First-principles data

Q: What does DD-PBE0 on HSE06 geometries give for a Si$_{\mathrm{Hf}}$-Li$_{\mathrm{i}}$ pair in monoclinic HfO$_2$ (spin-1/2 center with charge 0 and roughly C1 symmetry) (remark: this charge is never the stable one)?
A: The net spin on all the Hf atoms is 0.03 electrons, the net spin on all the Li atoms is 0.12 electrons, the net spin on all the O atoms is 0.32 electrons and the net spin on all the Si atoms is 0.53 electrons.